Computed values

Formula, Space group, System, Functional, Remark, Result
"TS2 (Sn(OH)2F-OSn(OH)3 + HF, Sn–O cleavage, SnO2 cluster model, aq.)", -, "3 further explicit waters, etchant at 1 mol/L, a path on which the metal first binds the new group; at this point: Sn-O breaks and H transfer", B3LYP-D4/C-PCM, -, Sn–O distance to the leaving group 3.114 Å; magnitude of the unstable-mode frequency 57 cm^-1
ordered Hf0.5Zr0.5O2, Pc, "Fe_Hf center, net spin 5 μB at charge -1 and 4 μB at charge -2", HSE06, such values missed their lab check, "relaxation energy in charge state -1, from the equilibrium geometry of charge state -2 0.98 eV; Huang–Rhys factor in charge state -1, starting from the geometry of charge state -2 18; effective harmonic phonon energy of the q = -1 potential energy curve in the -1/-2 configuration coordinate diagram 49 meV; relaxation energy in charge state -2, from the equilibrium geometry of charge state -1 0.98 eV; Huang–Rhys factor in charge state -2, starting from the geometry of charge state -1 19; effective harmonic phonon energy of the q = -2 potential energy curve in the -1/-2 configuration coordinate diagram 45 meV"
cubic scandia, Ia-3, N_i center, r2SCAN with HSE06 band edges, a lower state may be missing; the guest may have taken a host atom's site; the host's gap may be too narrow, E(−1/−3) - E_VBM 3.38 eV; E_CBM - E(−1/−3) 2.31 eV
amorphous 1:3:6 indium-gallium-zinc oxide, -, "O atom (bonded to 1 In, 2 Ga and 1 Zn; 3.20 Å from the defect) at an O vacancy holding one H (charge -1; as H on metal; the missing O was bonded to 2 Ga and 2 Zn; nearest metals Zn at 1.8 Å, Zn at 2.2 Å, Ga at 2.7 Å, Ga at 3.1 Å and Ga at 3.4 Å)", LAK on r2SCAN geometries, "such values missed their lab check; a learned potential made the glass; it may ionize in a larger cell; metals trap two of the electrons, and in HSE06 such forms are almost never as stable as charge +1", electric quadrupole coupling constant C_Q of the O-17 nucleus -2.16 MHz
OH-terminated anatase TiO2(001) (4.7 terminal OH nm⁻²), -, "C atom (bonded to N and 2 C; C-N 1.37 Å, C-C 1.40 to 1.41 Å) of intact adsorbed benzotriazole, coverage 0.78 per nm²", HSE06 ΔSCF on r2SCAN+rVV10 geometries, "its lab check passed, but had no case like this; the real surface's full reconstruction is left out", binding energy Eb of the carbon 1s level with respect to the vacuum level of the surface without adsorbates (calibrated to one measured line) 291.35 eV
surface reaction Hf(NH)Br(ads) → Hf(HBr)N(ads) on HfN(100) with Hf/N termination, -, -, harmonic transition-state theory on optB88-vdW//rev-vdW-DF2, "the same calculation in rev-vdW-DF2 missed its lab check on barriers; the path's real top is probably higher; only an estimate, as no saddle converged", "200 °C forward rate constant, log10(k/s⁻¹) -21.8; 300 °C forward rate constant, log10(k/s⁻¹) -15.6; 400 °C forward rate constant, log10(k/s⁻¹) -11.3; log10 kr (s⁻¹) for the reverse reaction at 300 °C 12.3"
(0001) face of beta-Si3N4 carrying 6.0 NH2 sites and 6.0 NH sites per nm², -, "band of the C-C stretch of CH3 bonded to C (mixed with the rock of CH3 bonded to C; bend of CH bonded to two C and Ru; one mode per cell) at the reacting site after the step N-H* + Ru(EtCp)(dmpd) → N-Ru(EtCp)* + Hdmpd (dmpd = 2,4-dimethylpentadienyl), 1.5 nm² cell", PBEsol, not checked against measurements; the product may have lower forms, IR intensity per cell with the field normal to the surface 2.0 km/mol
ZrSiO4, I41/amd, interstitial Mn, HSE06, a lower state may be missing; less sure for a partly filled d or f shell; the host's gap may be too narrow; this method missed its lab check, E(+4/+3) - E_VBM 0.73 eV; E_CBM - E(+4/+3) 5.73 eV; E(+3/+2) - E_VBM 1.90 eV; E_CBM - E(+3/+2) 4.56 eV; E(+2/+1) - E_VBM 4.18 eV; E_CBM - E(+2/+1) 2.27 eV
clean (100)-oriented TiN surface, -, "surface N atom (bonded to 5 Ti, and to B of the adsorbate; level with the adsorbate-free surface's top heavy atom) beside the adsorbed product of the step BCl3 → BCl2* + Cl*, coverage 0.86 per nm²", r2SCAN+rVV10, the product may have lower forms, N-Ti bond length (min) 2.12 Å; length of the longest nitrogen–titanium bond 2.24 Å; surface–adsorbate N–B bond length 1.47 Å
(111) face of bare gold, -, "ordered monolayer of the phosphonic acid C6H7O3P (R-PO(OH)2 → RPO3* + H2, R = phenyl), 4.58 molecules per nm², 2 per cell", r2SCAN+rVV10 on rev-vdW-DF2 geometries, this kind of calculation missed its lab check; such changes were mostly too negative; without the herringbone reconstruction, work function change upon coating 0.08 eV
Ta4N3, I4/mmm, "interstitial Pd, vacancy-ordered rock-salt structure", r2SCAN, not checked against measurements; the ideal crystal is unstable in this method, Pd defect formation energy (reference: elemental bulk Pd) 4.83 eV
an α-In2Se3-type monolayer of AlGaSeTe2 (Te-Al-Se-Ga-Te from the bottom), -, "relaxed from a polar start, fourfold metal below and sixfold above", HSE06 on r2SCAN+rVV10 geometries, not checked against measurements; the polar form is unstable; another form is lower than the polar one, out-of-plane 2D polarisation (positive upwards) -8.36 pC/m; vacuum-to-vacuum electrostatic potential step (top minus bottom) -0.944 V